Computed values

| crystal | space group | system | method | remark | electron effective mass [m_0] | measured |
|---|---|---|---|---|---|---|
| AgCuAl2S4 | No. 121 | +1.5% isotropic strain within the (001) plane | HSE06 | - | 0.25 | - |
| MgB4 | No. 62 | +2.4% isotropic strain within the (001) plane | MS-PBEl | doubtful: the gap is so narrow that the bands may be inverted | 0.45 | - |
| MgAsP | No. 33 | - | r²SCAN | - | 0.49 | - |
| PdS5 | No. 12 | - | TM | - | 0.32 | - |
| Ba3SrZn3F14 | No. 157 | - | r²SCAN | - | 0.58 | - |
| vacancy-ordered double perovskite Rb2PtCl6 | - | +1% isotropic strain within the (001) plane | HSE06 | doubtful: the result may have an error that comes from the set-up or the analysis | 0.72 | - |
| R-Nb2O5 | C2/m | +2% biaxial strain in the (010) plane, other dimensions held | LAK | - | 0.77 | unstrained Nb2O5 (phase not stated): electron mass 3 m_e (density-of-states) |
| HgMgSe2 | No. 36 | - | r²SCAN | - | 0.25 | - |
| BaLiBi | No. 194 | under +3.6% shear between [0001] and [1-100] | PBEsol | doubtful | 0.30 | - |
| M'-LuTaO4 | - | -1% isotropic strain within the (100) plane | BEEF-vdW | - | 2.04 | - |
| BaSrAl4O8 | P-31m | - | r²SCAN | - | 0.41 | - |
| InGa4Sb5 | No. 44 | - | r²SCAN | doubtful: the gap is so narrow that the bands may be inverted | 0.02 | - |
| AgAlTiTe4 | No. 82 | - | BEEF-vdW | - | 0.81 | - |
| Na2LiSbSe4 | No. 82 | - | r²SCAN | doubtful: it relaxed to a cell whose proportions differ from the given one's by over 8% | 0.81 | - |
| alpha-Bi2Te3 | - | +0.8% [0001] uniaxial strain | HSE06+D3 | - | 0.12 | unstrained Bi2Te3 (tetradymite, R-3m): electron mass 0.58 m_e (density-of-states) |
| BaCa2GaO4F | No. 140 | - | PBEsol | - | 0.43 | - |